When the (Vac_O + H_i) complex in θ-aluminum(III) oxide (charge +1, at a 3-fold site of O, Cs symmetry, local vibrational mode: the only one, mainly a stretch of Al-H) is calculated with r²SCAN (remark: the H fills the vacancy), the harm. freq. is 1542 1/cm and the ω_harm (defect H → D) is 1109 1/cm.
We ran rev-vdW-DF2 on the band of the Mo-Cl stretch of Cl bonded to Mo (mixed with the wag of NH2 bonded to Si; motion of the slab's own bonds; 2 modes per cell) at the reacting site after the step N-H* + MoO2Cl2 → N-MoO2Cl* + HCl on (2×1)-reconstructed Si(100) surface with each dimer capped by one NH2 and one H and all NH2 on the same side of the row (simulation cell of 1.2 nm²) (remark: the product may have lower forms) and found that its mean harmonic wavenumber weighted by IR intensity is 411 1/cm.
We ran GGA-PBEsol on the band of the bend of CH bonded to two C and Ru (the 5th highest in wavenumber of 6 such; 2 modes per cell) at the reacting site before the step O-Ru(C5H5)(CO)2* + H2O → O-Ru(OH)(CO)2* + CpH (earlier: RuCpEt(CO)2 binds at O-H and loses Et as C2H6) on α-cristobalite SiO2(101) with 4.9 single silanols per nm² (1.6 nm² cell) (remark: such values missed their lab check in r2SCAN+rVV10) and found that its mean harmonic wavenumber weighted by IR intensity is 920 1/cm.
When the (Li_Ga + Si_Ga) complex in β-gallium sesquioxide [C2/m] (charge -1, at a 4-fold site of Ga and a 6-fold site of Ga, C1 symmetry, local vibrational mode: the highest of 4, mainly a stretch of O-Si) is calculated with PBEsol at r²SCAN's lattice (remark: its lab check passed, but had no case like this), the harm. freq. is 951 1/cm.
When Fe on Ga's site next to interstitial Li in wurtzite GaN [P63mc] (charge 0, Cs symmetry, local vibrational mode: the 2nd highest of 6, mostly of atoms other than the defect's Li) is calculated with RPBE at r²SCAN's lattice (remark: may lie within the host's longitudinal optical band), the harm. freq. is 738 1/cm.
When the (Y_Al + N_i) complex in wurtzite aluminium nitride [P6_3mc] (charge -1, Cs symmetry, local vibrational mode: the 2nd highest of 2, mainly a stretch of Al-N) is calculated with r²SCAN (remark: may lie within the host's longitudinal optical band), the harm. freq. is 923 1/cm, the ν̃_harm (¹⁴N → ¹⁵N at the defect's N) is 913 1/cm and the harmonic LVM frequency (¹⁵N instead of ¹⁴N on one atom 1.49 Å away from the defect nitrogen) is 913 1/cm.
We ran GGA-PBEsol on the band of the skeletal bend at CH bonded to two C, Ir and Pt (the higher in wavenumber of 2 such; one mode per cell) at the reacting site after the step Pt(MeCp)Me3 → C9H15Pt* + H* (Pt(MeCp)Me3 dissociates at a C-H bond of the ring's methyl) on Ir(111) (clean) (simulation cell of 1.0 nm²) (remark: such values missed their lab check in r2SCAN+rVV10; the product may have lower forms) and found that its harm. freq. is 871 1/cm.
We ran HSE06 at r²SCAN's lattice on the (B_Si + La_Hf) complex in hafnium(IV) silicate [I4_1/amd] (charge -1, Cs symmetry, local vibrational mode: the 2nd highest of 2, mostly of atoms other than the defect's B, in a phonon gap) (remark: its lab check passed, but had no case like this; may lie within the host's longitudinal optical band) and found that its harm. freq. is 718 1/cm.
When the band of the bend of CH bonded to two C and Pt (mixed with the C-C stretch of CH bonded to two C and Pt; the 5th highest in wavenumber of 7 such; one mode per cell) at the reacting site after the step Pt(MeCp)Me3 → Pt(MeCp)Me2* + Me* on Ru(0001) with 0.25 ML of O in hcp hollows, (2×2) (simulation cell of 1.0 nm²) is calculated with r²SCAN+rVV10 (remark: such values missed their lab check in r2SCAN+rVV10; the product may have lower forms), the harm. freq. is 932 1/cm.
When the band of the bend of NH bonded to two Si (2 modes per cell) at the reacting site before the step Ru(chd)(CO)3 → Ru(chd)(CO)2* + CO (chd = 1,3-cyclohexadiene) on β-Si3N4(0001) functionalized with NH2 at 6.0/nm² and NH at 6.0/nm² (simulation cell of 1.5 nm²) is calculated with r²SCAN+rVV10 (remark: such values missed their lab check in r2SCAN+rVV10), the mean harmonic wavenumber weighted by IR intensity is 1215 1/cm and the harmonic wavenumber with deuterium substituted for hydrogen is 1030 1/cm.
When the band of the skeletal bend at CH bonded to two C and two Mo (the lower in wavenumber of 2 such; 2 modes per cell) at the reacting site before the step C5H5* + H* → CpH (earlier: CpH dissociates at a bond to H) on bare Mo(110) (1.1 nm² cell) is calculated with rev-vdW-DF2 (remark: such values missed their lab check in r2SCAN+rVV10), the mean harmonic wavenumber weighted by IR intensity is 547 1/cm.
When the band of the rock of CH3 bonded to C (mixed with the rock of CH3 bonded to N; C-C stretch of CH3 bonded to C; the higher in wavenumber of 2 such; 4 modes per cell) at the reacting site after the step O-H* + Hf(NEtMe)4 → O-Hf(NEtMe)3* + HNEtMe on (2×1)-reconstructed Ge(100) surface with each dimer capped by one OH and one H and all OH on the same side of the row (simulation cell of 1.3 nm²) is calculated with GGA-PBEsol (remark: the product may have lower forms), the mean harmonic wavenumber weighted by IR intensity is 1048 1/cm.
We ran GGA-PBEsol on the band of the bend of OH bonded to Ga and In (the highest in wavenumber of 5 such; one mode per cell) at the reacting site after the step O-SiH2(NEt2)* + H2O → O-SiH2(OH)* + HNEt2 (earlier: SiH2(NEt2)2 binds at O-H and loses NEt2 as HNEt2) on amorphous InGaZnO4 slab bearing 6.9 OH per square nanometer of surface (simulation cell of 1.2 nm²) (remark: such values missed their lab check in r2SCAN+rVV10; one small patch, and a learned potential made the glass; the product may have lower forms) and found that its harm. freq. is 1127 1/cm.
When C on Si's site next to interstitial H in zinc-blende SiGe [F-43m] (an ordered alloy, charge 0, C3v symmetry, local vibrational mode: the highest of 4, mainly a stretch of C-H) is calculated with RPBE at r²SCAN's lattice, the harmonic wavenumber for a supercell of 64 lattice sites with single-k-point sampling is 2685 1/cm.
When the (H_i + H_i) complex in α-tin(II) oxide (charge 0, C4v symmetry, local vibrational mode: the 2nd highest of 3, mainly a rattling of the whole H2 molecule) is calculated with RPBE at r²SCAN's lattice (remark: rough, as the stretch pulls hard on its neighbours), the harm. freq. is 858 1/cm.
When Ga on Zr's site next to N on O's site in monoclinic ZrO2 [P21/c] (charge +3, at a 3-fold site of O, C1 symmetry, local vibrational mode: the 2nd highest of 2, mainly a stretch of O-N) is calculated with PBEsol at r²SCAN's lattice (remark: its lab check passed, but had no case like this), the harm. freq. is 999 1/cm.
When the (C_O + Si_Hf) complex in polar orthorhombic hafnium(IV) oxide [Pca2_1] (charge +1, at a 4-fold site of O, C1 symmetry, local vibrational mode: the highest of 4, an asymmetric O-C-Si stretch) is calculated with r²SCAN (remark: its lab check passed, but had no case like this), the harm. freq. is 983 1/cm, the vibrational frequency in the harmonic approximation with the defect's C labelled as ¹³C rather than ¹²C is 959 1/cm, the harmonic LVM frequency ω with ³⁰Si instead of ²⁸Si as the defect Si atom is 979 1/cm and the ω_harm (¹⁶O→¹⁸O, one O at 1.44 Å from defect C) is 972 1/cm.
When Al on La's site next to Si on La's site in hexagonal La2O3 [P-3m1] (charge -1, C1 symmetry, local vibrational mode: the 5th highest of 7, mainly a stretch of O-Al) is calculated with r²SCAN (remark: its lab check passed, but had no case like this; the structure may be metastable in r2SCAN), the harm. freq. is 657 1/cm.
When the (Si_Hf + O_i) complex in hafnium zirconate [Pc] (polar orthorhombic phase, Hf and Zr in alternate (001) planes, charge +2, at a 4-fold site of O, C1 symmetry, local vibrational mode: the 3rd highest of 5, mainly a stretch of O-O) is calculated with RPBE at r²SCAN's lattice (remark: its lab check passed, but had no case like this), the harm. freq. is 869 1/cm.
We ran r²SCAN on the (B_Mg + Ti_Mg) complex in magnesium monoxide [Fm-3m] (charge +1, C1 symmetry, local vibrational mode: the highest of 4, mainly a stretch of O-B) (remark: its lab check passed, but had no case like this) and found that its harm. freq. is 1178 1/cm, its ω_harm (defect B: ¹¹B → ¹⁰B) is 1221 1/cm and its ω_harm (¹⁶O→¹⁸O, one O at 1.39 Å from defect B) is 1167 1/cm.
When the (N_S + N_S) complex in 2H-moly disulfide (2H polytype, at the measured lattice, charge 0, D3h symmetry, local vibrational mode: the 2nd highest of 4, 2-fold degenerate) is calculated with r²SCAN (remark: the structure may be metastable in r2SCAN), the harm. freq. is 675 1/cm and the harmonic wavenumber ν̃ with both of the defect's nitrogen-14 atoms replaced by nitrogen-15 is 655 1/cm.